Computed values

When orthorhombic ScAsSe₃ [Pnma, no. 62] (spin-unpolarized) is calculated with r2SCAN+rVV10, the mean atomic volume is 25 A^3/atom.

We ran DFT-r2SCAN on monoclinic BaSnMoO₆ [C2/m, no. 12] and found that its mean atomic volume is 20 A^3/atom.

When ZnPdScF7 [P21/c] is calculated with DFT-r2SCAN, the mean atomic volume is 12 A^3/atom.

When triclinic MnFe₃F₁₀ [P1, no. 1] is calculated with r2SCAN+U, the mean atomic volume is 13 A^3/atom.

We ran r2SCAN+rVV10 on CaCd11Al12As12S12 [R3m] and found that its mean atomic volume is 23 A^3/atom.

We ran r2SCAN+rVV10 on Fe3NiPd4Al8 [Pm-3m] and found that its mean atomic volume is 13 A^3/atom.

We ran DFT-r2SCAN on hexagonal ScHf₂O₆ [P6̄2m, no. 189] and found that its mean atomic volume is 10 A^3/atom.

When LaIn3O6 [P-3m1] is calculated with DFT-r2SCAN, the mean atomic volume is 15 A^3/atom.

We ran DFT-r2SCAN on cubic Hf₁₂Zr₃CrC₁₆ [Im3̄m, no. 229] and found that its mean atomic volume is 12 A^3/atom.

When triclinic Zr₆ZnO [P1̄, no. 2] is calculated with DFT-r2SCAN, the mean atomic volume is 20 A^3/atom.

When monoclinic Mn₂AlO₂F₃ [P2₁, no. 4] is calculated with r2SCAN+U, the mean atomic volume is 12 A^3/atom.

When AgCu3Ni2Ge2S8 [P2] is calculated with DFT-r2SCAN, the mean atomic volume is 19 A^3/atom.